Computed values

formula, case, method, remark, core-level C 1s binding-energy shift (relative to C bonded to 2 F and C in gaseous C4F6) [eV]
α-cristobalite SiO2(101) surface with 2.4 OSi(CH3)3 and 2.4 OH groups per nm², "C atom (in C4F6; bonded to 2 F and C, and to C of the surface) of reacted hexafluorobutadiene (turned into C5H3F6 (with CH3 from the slab, on Si)), areal coverage of 0.61 per square nanometer", PBEsol ΔSCF on r2SCAN+rVV10 geometries, not checked against measurements; one of several forms of this termination; other products may be lower, -1.65